Calculated properties

r²SCAN predicts that Ge at the Σ13 (31-40)[0001] symmetric tilt grain boundary in hcp Ru (one solute atom per 0.83 nm²) (remark: this method missed its lab check) has an E<sub>seg</sub>,min (from a bulk Ru substitutional site, negative if bound) of -1.30 eV.